With GAM, we obtain for Zn substituting for Ge in BaMgAgGe2 (I-4m2) (1 in 18) a density of states within about 0.4 eV of the Fermi level of 0.338 states/eV per atom.
With optB88-vdW, we obtain for Ca3Zn3Cd intermetallic (Imm2) a density of states within about 0.4 eV of the Fermi level of 0.684 states/eV per atom and an energy of mixing from Ca3Zn4 and Ca3Cd4 in the Immm structure of 23.34 meV/atom.